HSE06 hybrid DFT gives a K_Ga center in wurtzite GaN (total spin moment of 1 μB in the -1 charge state and 0 μB in the -2 charge state) (remark: such values missed their lab check) a relaxation energy (charge -1, from the geometry of charge -2) of 0.61 eV, a Huang Rhys factor (charge -1, from the geometry of charge -2) of 18, an effective phonon energy (charge -1, along the -1/-2 configuration coordinate) of 29 meV, a relaxation energy (charge -2, from the geometry of charge -1) of 0.71 eV, a Huang Rhys factor (charge -2, from the geometry of charge -1) of 19 and an effective phonon energy (charge -2, along the -1/-2 configuration coordinate) of 32 meV.
a collision-limit estimate on ωB97M-V//PBE0-D3(BJ) predicts that the gas-phase reaction Hf(nPr)(NMe2)3 → Hf(NMe2)3 + nPr (remark: not checked against measurements) has a log10 of an upper bound on the high-pressure rate constant in s⁻¹ (200 °C) of -15.5, a log10 of an upper bound on the high-pressure rate constant in s⁻¹ (300 °C) of -9.3 and a log10 of an upper bound on the high-pressure rate constant in s⁻¹ (400 °C) of -4.9.
r2SCAN meta-GGA gives a Mo_i center in 4H-SiC (4H, neutral charge state) a distance from Mo to Si (the 4th to 6th nearest Si) of 2.48 Å and a stretching force constant between Mo and Si (the 4th to 6th nearest Si) of 4.0 eV/Å².
CCSD(T)-corrected RPA+rSE//r²SCAN+rVV10 gives HCl on Si(111) whose top Si atoms each carry one OH (intact molecule, surface coverage 0.87 nm^-2) (remark: not checked against measurements; partly dissociated, with a bond stretched by over 18%; an idealized termination) an adsorption energy (negative if bound) of -0.36 eV.